Calculated properties

crystal	space group	theory	⟨q$_{Bader}$⟩(Mg) [e]	⟨q$_{Bader}$⟩(In) [e]	⟨q$_{Bader}$⟩(W) [e]	⟨q$_{Bader}$⟩(O) [e]
triclinic MgIn$_{6}$WO$_{12}$	#2	r2SCAN+U	1.75	1.95	2.50	-1.33